amorphous SiO2, reaction Si-O + HF → Si-F + H-O of one molecule with one Si-O bond, at one 1.62 Å bond picked as typical, with the attacked Si bonded to 4 O, and the leaving O to 2 Si at an angle of 128° to the bond by r2SCAN+rVV10 (remark: barely checked against measurements; a learned potential made the glass; probably about 0.2 eV too low, to judge by coupled cluster on molecules) => ETS (vs. free gas + empty glass) 0.86 eV, barrier to reaction from the molecule's energetically most favourable state beside the bond 1.26 eV